## Co-decorated Σ3(111)/[11̄0] coherent twin GB in fcc-Ir, on Ir sites, solute coverage 1.3 atoms/nm²
PBEsol + Landauer transport results
remark: the same calculation in r2SCAN missed its lab check on pure metals' clean boundaries; the functionals differ widely on the added resistance; what a magnetic solute adds depends strongly on the functional; may not be converged
excess specific resistance relative to the clean boundary: 0.0378 fΩ m²
area-specific resistance: 0.134 fΩ m²
mean electron reflection probability: 20.5 %
area-normalised Landauer conductance, G/A: 1.524 ×10¹⁵ S/m²

## Ti at the symmetric Σ9 (221)[11̄0] tilt GB in W (bcc), on W sites, solute coverage 1.11 atoms/nm²
r²SCAN + Landauer transport results
remark: this method missed its lab check on pure metals' clean boundaries; may not be converged
excess specific resistance relative to the clean boundary: 0.030 fΩ m²
area-specific resistance: 1.87 fΩ m²
mean electron reflection probability: 60.9 %
area-normalised Landauer conductance, G/A: 0.3253 ×10¹⁵ S/m²

## Mg at the Σ11 (332)[1-10] symmetric tilt grain boundary in fcc Cu, substituting for Cu, 0.83 solute atoms per nm²
LAK + Landauer transport results
remark: the same calculation in r2SCAN missed its lab check on pure metals' clean boundaries; may not be converged
excess specific resistance relative to the clean boundary: -0.004 fΩ m²
area-specific resistance: 0.183 fΩ m²
mean electron reflection probability: 17.0 %
area-normalised Landauer conductance, G/A: 0.9299 ×10¹⁵ S/m²

## Ti on the Ni site at the (011) twin boundary in MnP-type NiSi, segregant areal density 1.51 nm^-2
r²SCAN + Landauer transport results
remark: this method missed its lab check on pure metals' clean boundaries; may not be converged
excess specific resistance relative to the clean boundary: 0.080 fΩ m²
area-specific resistance: 1.92 fΩ m²
mean electron reflection probability: 51.9 %
area-normalised Landauer conductance, G/A: 0.2706 ×10¹⁵ S/m²